First-principles data

In$_3$BAl$_2$Sb$_6$ (space group #25) / DFT-PBEsol / theoretical density 5.339 g cm⁻³ / ⟨d$_{NN}$⟩ 2.583 Å / cell length a 4.342 Å / cell parameter along the b axis 13.12 Å / length of lattice vector c 6.224 Å / B-site bond length averaged over the 4 nearest neighbours 2.385 Å
ZrVAg (space group P4/nmm) / DFT-r2SCAN / theoretical density 7.769 g cm⁻³ / ⟨d$_{NN}$⟩ 2.757 Å / cell length a 3.094 Å / length of lattice vector c 11.16 Å / V-site bond length averaged over the 14 nearest neighbours 2.938 Å
CdHfO$_3$ (space group #161) / DFT-HSE06 / theoretical density 8.806 g cm⁻³ / ⟨d$_{NN}$⟩ 2.089 Å / cell length a 5.539 Å / average distance from Hf to its 6 nearest neighbors 2.096 Å
AuAg2Zn (space group P4/mmm) / DFT-r2SCAN (remark: doubtful: two programs disagree under PBEsol) / theoretical density 12.02 g cm⁻³
SiGe$_5$P$_8$ (space group #9) / DFT-r2SCAN / theoretical density 3.500 g cm⁻³ / ⟨d$_{NN}$⟩ 2.294 Å / cell length a 9.993 Å / cell parameter along the b axis 16.91 Å / length of lattice vector c 7.175 Å / conventional-cell β 90.54 degrees
IrBiTe (space group P213) / DFT-r2SCAN / theoretical density 12.40 g cm⁻³ / ⟨d$_{NN}$⟩ 2.706 Å / cell length a 6.567 Å / Te-site bond length averaged over the 4 nearest neighbours 2.741 Å; vs lab value: IrBiTe (pyrite-type derivative): density = 12.79 g/cm³ (298 K, X-ray density)
Ba$_3$ZrSnPbO$_9$ (space group #156) / DFT-HSE06 / theoretical density 7.317 g cm⁻³ / ⟨d$_{NN}$⟩ 2.247 Å / cell length a 5.926 Å / length of lattice vector c 7.262 Å / average distance from Zr to its 6 nearest neighbors 2.082 Å / average distance from Sn to its 6 nearest neighbors 2.062 Å
Y$_3$AgAu$_2$Cu$_3$In$_3$ (space group #44) / DFT-r2SCAN / theoretical density 9.203 g cm⁻³ / ⟨d$_{NN}$⟩ 2.902 Å / cell length a 4.802 Å / cell parameter along the b axis 14.43 Å / length of lattice vector c 6.790 Å / average distance from Ag to its 8 nearest neighbors 2.951 Å
BaSr$_3$Li$_3$AgAs$_4$ (space group #8) / DFT-PBEsol / theoretical density 4.768 g cm⁻³ / ⟨d$_{NN}$⟩ 2.808 Å / cell length a 18.26 Å / cell parameter along the b axis 4.495 Å / length of lattice vector c 7.767 Å / conventional-cell β 115.1 degrees
spinel CdIn$_2$O$_4$ (space group #227), under biaxial strain of +1% in the (110) plane / DFT-r2SCAN / theoretical density 6.855 g cm⁻³ / ⟨d$_{NN}$⟩ 2.193 Å / smallest first-neighbour distance of oxygen 2.187 Å / maximum first-shell bond length around oxygen 2.215 Å / lattice strain perpendicular to the (110) planes -0.969 %; vs lab value: unstrained CdIn2O4 (spinel, Fd-3m): density = 6.92 g/cm³ (powder)
Mg$_4$Pt$_3$AuGa$_2$ (space group #5) / DFT-r2SCAN / theoretical density 9.545 g cm⁻³ / ⟨d$_{NN}$⟩ 2.601 Å / cell length a 8.866 Å / cell parameter along the b axis 5.482 Å / length of lattice vector c 8.275 Å / conventional-cell β 118.2 degrees
H$_2$SO$_4$ (space group #15) / r²SCAN+D3(BJ) / theoretical density 2.205 g cm⁻³ / ⟨d$_{NN}$⟩ 1.181 Å / conventional-cell β 111.8 degrees / maximum first-shell bond length around oxygen 1.430 Å
Zn$_3$CdAs$_4$P$_4$ (space group #1) / DFT-HSE06 / theoretical density 4.811 g cm⁻³ / ⟨d$_{NN}$⟩ 2.370 Å / cell length a 5.740 Å / cell parameter along the b axis 5.863 Å / length of lattice vector c 8.459 Å / average distance from Cd to its 4 nearest neighbors 2.652 Å
K2Li2TiSe4 (space group C2/m) / DFT-HSE06 / theoretical density 3.622 g cm⁻³ / ⟨d$_{NN}$⟩ 2.642 Å / cell length a 14.73 Å / cell parameter along the b axis 3.947 Å / length of lattice vector c 7.657 Å / conventional-cell β 110.2 degrees
LaAg2Ga2 (space group I4/mmm) / DFT-r2SCAN / theoretical density 7.790 g cm⁻³ / ⟨d$_{NN}$⟩ 2.714 Å / cell length a 4.489 Å / length of lattice vector c 10.45 Å / La-site bond length averaged over the 16 nearest neighbours 3.423 Å
TaAu$_2$Al (space group #194) / DFT-r2SCAN / theoretical density 14.28 g cm⁻³ / ⟨d$_{NN}$⟩ 2.687 Å / cell length a 4.351 Å / length of lattice vector c 8.537 Å / Ta-site bond length averaged over the 8 nearest neighbours 2.868 Å
Cu$_2$GaScTe$_4$ (space group #82) / DFT-PBEsol / theoretical density 5.552 g cm⁻³ / ⟨d$_{NN}$⟩ 2.597 Å / cell length a 6.048 Å / length of lattice vector c 12.30 Å / Sc-site bond length averaged over the 4 nearest neighbours 2.776 Å
BaSr3Pt2I2 (space group Pm) / DFT-PBEsol / theoretical density 6.723 g cm⁻³ / ⟨d$_{NN}$⟩ 3.150 Å / cell length a 6.269 Å / cell parameter along the b axis 4.565 Å / length of lattice vector c 9.164 Å / conventional-cell β 100.5 degrees
Be$_2$Zn$_4$S$_2$TeSe$_3$ (space group #5) / DFT-r2SCAN / theoretical density 4.752 g cm⁻³ / ⟨d$_{NN}$⟩ 2.329 Å / cell length a 5.466 Å / cell parameter along the b axis 16.57 Å / length of lattice vector c 5.465 Å / conventional-cell β 90.32 degrees
KYSe2 (space group R-3m) / DFT-PBEsol / theoretical density 4.227 g cm⁻³ / ⟨d$_{NN}$⟩ 2.958 Å / cell length a 4.146 Å / length of lattice vector c 22.64 Å / Y-site bond length averaged over the 6 nearest neighbours 2.858 Å
Cd$_2$MgZn$_3$O$_6$ (space group #1) / DFT-r2SCAN / theoretical density 5.715 g cm⁻³ / ⟨d$_{NN}$⟩ 2.002 Å / cell length a 5.705 Å / cell parameter along the b axis 5.758 Å / length of lattice vector c 5.807 Å / O-site bond length averaged over the 4 nearest neighbours 2.048 Å
TiCuAl (space group #74) / DFT-r2SCAN / theoretical density 5.293 g cm⁻³ / ⟨d$_{NN}$⟩ 2.607 Å / cell length a 4.949 Å / cell parameter along the b axis 5.079 Å / length of lattice vector c 6.908 Å / Ti-site bond length averaged over the 16 nearest neighbours 2.947 Å
KYS$_2$ (space group #166) / DFT-r2SCAN / theoretical density 3.081 g cm⁻³ / ⟨d$_{NN}$⟩ 2.872 Å / cell length a 4.043 Å / length of lattice vector c 21.95 Å / K-site bond length averaged over the 6 nearest neighbours 3.189 Å; vs lab value: a = 4.022 Å (α-NaFeO2 type, X-ray diffraction)
MgLaPd2 (space group R-3m) / DFT-r2SCAN / theoretical density 7.169 g cm⁻³ / ⟨d$_{NN}$⟩ 2.802 Å / cell length a 4.538 Å / length of lattice vector c 14.65 Å / Pd-site bond length averaged over the 10 nearest neighbours 2.951 Å